First-principles data

crystal & space group & case & method & remark & result \\
\hline
Ta2PtNiCu2Al2 & P-4m2 & - & GGA-PBEsol & - & volume 14.1 Å³/atom \\
C$_8$H$_{16}$N$_2$O$_8$S$_2$ & P$\bar{1}$ & - & r2SCAN+D3(BJ) & - & calculated band gap 3.70 eV \\
HfZrTiSe$_6$ & P312 & - & rev-vdW-DF2 & - & energy of formation -1.27 eV/atom \\
GeCl$_3$ & R$\bar{3}$ & at 3 gigapascals & GW (G0W0 from HSE06) & - & calculated band gap 6.76 eV \\
YVS4 & I41/a & - & GGA-PBEsol & - & volume 20.9 Å³/atom \\
BaCaAl$_2$O$_5$ & Cm & - & GGA-PBEsol & - & energy of formation -3.00 eV/atom \\
HfPdNiAl & P$\bar{6}$m2 & - & optB88-vdW & doubtful: it includes the strain energy of another functional's geometry & energy of formation -0.71 eV/atom \\
LaIn$_2$ & P6/mmm & - & GGA-PBEsol & - & density 7.551 g/cm³; mean distance to the nearest neighbour 3.065 Å; lattice constant a 4.983 Å; lattice constant c 3.768 Å; mean distance from the La site to its 14 nearest neighbours 3.486 Å \\
Ag$_3$Cl$_5$ & C2/m & +3% uniaxial deformation along [010] & r²SCAN & - & density of states within about 0.2 eV of the Fermi level 0.285 states/eV per atom; energy relative to the unstrained cell 1.174 meV/atom; uniaxial stress, positive in tension 0.687 GPa \\
La$_2$Cr$_3$Si & P6$_3$/mmc & - & MACE-MPA-0 (machine-learned potential) & - & energy of formation 0.14 eV/atom \\
Fe$_5$B$_2$ & C2/c & - & r²SCAN & doubtful & energy of formation -0.15 eV/atom \\
AgCu & P4/mmm & -1.5% uniaxial strain along [110] & r²SCAN & - & volume 14.4 Å³/atom \\